DFT results

| crystal | symmetry | functional | lowest optical-branch frequency at the BZ center (negative for an imaginary mode) [cm⁻¹] |
|---|---|---|---|
| RbZnSb | P6$_{3}$/mmc, #194 | SevenNet-0+D3(BJ) (machine-learned potential) | 28.34 |